- BaCaPrBiO6 (P-1): r²SCAN+rVV10 (remark: 4f levels left out) computed band gap 2.52 eV
- Mo2Pd3 (I4/mmm): r2SCAN computed band gap 0.00 eV